DFT results

When an O atom (bonded to 2 Ga and 1 Zn; 3.08 Å from the defect) at an O vacancy holding two H (charge 0; as two H on metals; the missing O was bonded to 1 In, 1 Ga and 1 Zn; nearest metals Zn at 2.6 Å, In at 2.6 Å, Ga at 2.7 Å, Zn at 2.9 Å and Zn at 3.2 Å) in InGaZnO₄ (amorphous, low density, 5.53 g/cm³) is calculated with LAK on r²SCAN geometries (remark: such values missed their lab check; a learned potential made the glass), the electric quadrupole coupling constant C_Q of the O-17 nucleus is 4.85 MHz.